First-principles data

When an isolated Ar atom on unsupported monolayer MoSe2 (1H phase) with one upper-surface Se vacancy is calculated with RPBE-D3(0) on r2SCAN+rVV10 geometries (remark: r2SCAN+rVV10 missed its lab check on the few such cases measured; bonds of the sheet break open; new bonds form within the sheet; partly strain, at r2SCAN+rVV10's lattice constant), the permeation transition-state energy relative to the gas phase is 8.48 eV and the permeation barrier measured from the upper-side physisorbed state is 8.62 eV.
We ran HSE06-D3(BJ) on r2SCAN+rVV10 geometries on one N2 molecule on free-standing graphene with a divacancy whose 4 rim atoms are replaced by N (remark: r2SCAN+rVV10 missed its lab check on the few such cases measured; the gas bonds to the opening on its way, and may stay there; the molecule splits and forms again on the way; partly strain, at r2SCAN+rVV10's lattice constant) and found that its permeation transition-state energy relative to the gas phase is 5.59 eV and its penetration barrier relative to the physisorption minimum is 5.75 eV.
When one CH4 molecule on free-standing monolayer 1H-MoS2 with a hole of one ring (three Mo and three S columns) is calculated with rev-vdW-DF2 on r2SCAN+rVV10 geometries (remark: r2SCAN+rVV10 missed its lab check on the few such cases measured; the empty sheet may be in a higher spin state; one such state, which may not be the lowest), the energy relative to the free gas when chemisorbed is -0.42 eV.